NbAs in I4₁md, #109, unsupported (112) film with a thickness of 0.68 nm, made, asymmetric slab of 6 atomic layers, ordered F adlayer (3.2 atoms/nm²) on the Nb-terminated top surface / RPBE on rescaled r²SCAN geometries (remark: not checked against measurements) / E_ads per F atom (vs. ½ F₂, negative = exothermic, ZPE excluded) -4.37 eV
MoP in P-6m2, free-standing 3.02 nm thick (0001) film, 19 atomic layers, both faces Mo-terminated, with 5.5 F atoms/nm² adsorbed in an ordered layer on the top face / PBEsol on rescaled r²SCAN geometries (remark: not checked against measurements) / E_ads per F atom (vs. ½ F₂, negative = exothermic, ZPE excluded) -4.08 eV